a calculation of effective masses (r²SCAN on HSE06's structure, without spin-orbit coupling) run on Zn₂InPN₄ [Pc] finished: VB1–VB2 splitting at the VBM = 0.74 eV
a calculation of effective masses (r²SCAN on HSE06's structure, without spin-orbit coupling) run on MgAl2GeN4 [I-42m] finished: VB1–VB2 splitting at the VBM = 0.00 eV
a calculation of effective masses (r²SCAN on HSE06's structure, without spin-orbit coupling) run on Mg₂HgS₃ [Fdd2] finished: VB1–VB2 splitting at the VBM = 0.03 eV
a calculation of effective masses (r²SCAN on HSE06's structure, without spin-orbit coupling) run on Zn₅SeS₄ [I4̄] finished: VB1–VB2 splitting at the VBM = 0.00 eV
r2SCAN run on K₂AsP₂ [Fddd] finished: VB1–VB2 splitting at the VBM = 0.21 eV
a calculation of effective masses (r²SCAN on HSE06's structure, without spin-orbit coupling) run on Zn₃Al₂Se₆ [R3] finished: VB1–VB2 splitting at the VBM = 0.22 eV
r2SCAN run on Bi₃AsTe₆ [R3m] finished: VB1–VB2 splitting at the VBM = 0.47 eV
r2SCAN run on CsTlO₂ [R3̄m] finished: VB1–VB2 splitting at the VBM = 0.17 eV